AgMgSe4Zn2 (C2); optPBE-vdW (remark: doubtful: it includes the strain energy of another functional's geometry); energy relative to the I-42m ordering: -1.530 meV atom⁻¹
GaHg2NaS4 (P1); DFT-LDA (remark: doubtful: it includes the strain energy of another functional's geometry); energy relative to the I-42m ordering: 25.66 meV atom⁻¹
CdCu2SiTe4 (C2); PBEsol+D3(BJ); energy relative to the I-42m ordering: 17.09 meV atom⁻¹
BeCu2SiSe4 (Amm2); DFT-LDA (remark: doubtful: it includes the strain energy of another functional's geometry); energy relative to the I-42m ordering: 37.30 meV atom⁻¹